Relaxed structures from a DFT study of the gas-phase protolysis In(CH3)2F + HF → In(CH3)F2 + CH4

They can include metastable forms and fragments. Learned potentials proposed many of the starting structures.

The reactants' complex (2 C, 2 F, 7 H and 1 In atoms, singlet), relaxed in ωB97X-D3(BJ):
12
pbc="F F F"
In 0.069 -0.049 0.122
C -0.609 -2.047 0.125
H -1.208 -2.29 1.014
H -1.218 -2.206 -0.777
H 0.26 -2.72 0.081
C 0.314 1.794 1.122
H -0.209 2.574 0.549
H 1.385 2.043 1.149
H -0.08 1.776 2.148
F 1.498 0.014 -1.454
F -0.607 0.673 -2.019
H 0.404 0.44 -2.06
